First-principles data

Br₆Cs₂MnSr in P3̄m1, (101̄0)-oriented surface, film thickness 13.3 Å; r²SCAN+rVV10; γ_surf: 0.2 J/m²
CoFe₃Ni₆ in P2₁/m, (010)-oriented surface, film thickness 4.0 Å; HSE06 (remark: doubtful: it includes the strain energy of another functional's geometry); γ_surf: 1.9 J/m²
C₃Mo₂V₂ in C2/m, (001)-oriented surface, film thickness 10.2 Å; r2SCAN; γ_surf: 2.4 J/m²
MgMoZr₂ in P4/mmm, (110)-oriented surface, film thickness 9.6 Å; HSE12s (remark: doubtful: it includes the strain energy of another functional's geometry); γ_surf: 1.8 J/m²
O₄RhTa in P2/c, (001)-oriented surface, film thickness 10.2 Å; PBEsol; γ_surf: 1.7 J/m²
AuZr in P4/mmm, (110)-oriented surface, film thickness 10.7 Å; HSE06 (remark: doubtful: it includes the strain energy of another functional's geometry); γ_surf: 1.5 J/m²
InGa4P4As in R3m, (11-20) surface, 5.9 Å film; HSE06; γ_surf: 0.8 J/m²
RhTi₃ in Cmcm, (001)-oriented surface, film thickness 4.4 Å; PBEsol; γ_surf: 2.2 J/m²
S₂SeY₄ in R3̄m, (112̄0)-oriented surface, film thickness 3.8 Å; PET-OMAD-S (machine-learned potential); γ_surf: 1.1 J/m²
Cu₂RuSc₈ in C2/m, (110)-oriented surface, film thickness 4.5 Å; HSE06 (remark: doubtful: it includes the strain energy of another functional's geometry); γ_surf: 1.4 J/m²
Nb6PtGa in I4/mmm, (100) surface, 9.5 Å film; r2SCAN; γ_surf: 2.1 J/m²
Pb₇S₅Se₂ in P1̄, (010)-oriented surface, film thickness 8.5 Å; SevenNet-l3i5 (machine-learned potential); γ_surf: 0.3 J/m²
hexagonal tantalum disilicide, (112̄0)-oriented surface, film thickness 7.9 Å; PET-MAD-S 1.6 (machine-learned potential); γ_surf: 2.3 J/m²
CaSi₄Sr in I4̄m2, (100)-oriented surface, film thickness 8.6 Å; r2SCAN; γ_surf: 0.8 J/m²
Ga₃In₂NiY₃ in P6̄2m, (101̄0)-oriented surface, film thickness 6.1 Å; r2SCAN; γ_surf: 1.0 J/m²
Ca₃Y in P4/nmm, (100)-oriented surface, film thickness 9.4 Å; SevenNet-l3i5 (machine-learned potential); γ_surf: 0.4 J/m²
CdPb₃SeTe₃ in Cm, (010)-oriented surface, film thickness 11.0 Å; HISS (remark: doubtful: it includes the strain energy of another functional's geometry); γ_surf: 0.3 J/m²
MoZn₃ in Pm3̄m, (111)-oriented surface, film thickness 11.0 Å; PET-OMat-S (machine-learned potential); γ_surf: 1.7 J/m²
AgNiPt₂ in P4/mmm, (110)-oriented surface, film thickness 5.8 Å; EAM (force field); γ_surf: 2.0 J/m²
Y3GeC in Cmcm, (100) surface, 7.4 Å film; mBEEF (remark: doubtful: it includes the strain energy of another functional's geometry); γ_surf: 1.2 J/m²
Pt₃Si₄Zr₂ in Cmce, (110)-oriented surface, film thickness 5.1 Å; r2SCAN; γ_surf: 1.5 J/m²
N₂Sc₂Zr in R3̄m, (112̄0)-oriented surface, film thickness 11.2 Å; r2SCAN; γ_surf: 2.2 J/m²
Pt₅Ru in P4/mmm, (101)-oriented surface, film thickness 8.0 Å; PBEsol; γ_surf: 2.4 J/m²
CaCoH₆Li in F4̄3m, (110)-oriented surface, film thickness 7.1 Å; LAK (remark: doubtful: it includes the strain energy of another functional's geometry); γ_surf: 0.6 J/m²
CdPb₂S₃ in Immm, (100)-oriented surface, film thickness 4.0 Å; WC (remark: doubtful: it includes the strain energy of another functional's geometry); γ_surf: 0.4 J/m²
AlHf₂Nb in Cmcm, (010)-oriented surface, film thickness 4.9 Å; TM (remark: doubtful: it includes the strain energy of another functional's geometry); γ_surf: 2.4 J/m²
MgO₂Zn in P4̄m2, (100)-oriented surface, film thickness 4.9 Å; PBEsol+D3(BJ) (remark: doubtful: it includes the strain energy of another functional's geometry); γ_surf: 1.6 J/m²
CoIr₂Ru in I4/mmm, (100)-oriented surface, film thickness 7.5 Å; vdW-DF2 (remark: doubtful: it includes the strain energy of another functional's geometry); γ_surf: 2.1 J/m²
AlSe₈W₄ in F4̄3m, (001)-oriented surface, film thickness 5.1 Å; PBEsol; γ_surf: 0.5 J/m²
Cs2CuAuI6 in I4/mmm, (100) surface, 16.1 Å film; vdW-DF2 (remark: doubtful: it includes the strain energy of another functional's geometry); γ_surf: 0.2 J/m²
Al₄Co₅In in P4/mmm, (110)-oriented surface, film thickness 4.0 Å; r2SCAN (remark: doubtful); γ_surf: 1.9 J/m²
AlY₆Zn₅ in Cmmm, (010)-oriented surface, film thickness 7.5 Å; PBEsol; γ_surf: 1.2 J/m²